Calculated properties

Within DFT (PBE), ordered In0.75Ga0.25P (space group R3m, no. 160) (-1% uniaxial strain along [0001]) is found to have an energy relative to the unstrained structure of 0.964 meV atom⁻¹ and a uniaxial tensile stress (negative in compression) of -1.158 GPa.